First-principles data

Task: estimate the RPBE on r²SCAN geometries result for La on the Ni site in trinickel silicide (space group Pm-3m) (remark: not checked against measurements).
Answer: heat of solution of lanthanum (references: bulk La and bulk Ni) 3.63 eV